First-principles data

| formula | case | theory | remark | isotropic ²⁹Si hyperfine coupling a [MHz] | axial ²⁹Si hyperfine coupling b (A∥ = a + 2b) [MHz] |
|---|---|---|---|---|---|
| silicon | C-C pair (Cᵢ–Cᵢ), charge -1, spin 1/2, about Cs symmetry, nucleus: Si with 1 C at 1.79 Å and 3 Si at 2.33 to 2.38 Å, 1.79 Å from the atom with the most spin | r2SCAN on HSE06 geometries | the isotropic part lacks core polarization | 29.9 | 0.96 |